We ran r2SCAN on NaAm2S3 (Immm) and found that its dNN(Am–S) is 2.83 angstrom and its dNN(Na–S) is 2.85 angstrom.
We ran r2SCAN+rVV10 on BiSbAs2 (Pm) and found that its dNN(Sb–As) is 2.70 angstrom and its dNN(Bi–As) is 2.81 angstrom.
When BaCaMg6 (Amm2) is calculated with r2SCAN, the dNN(Mg–Mg) is 3.09 angstrom, the dNN(Ca–Mg) is 3.48 angstrom and the dNN(Ba–Mg) is 3.53 angstrom.
We ran r2SCAN+rVV10 on palladium dioxide (Cmce) and found that its dNN(Pd–O) is 2.01 angstrom.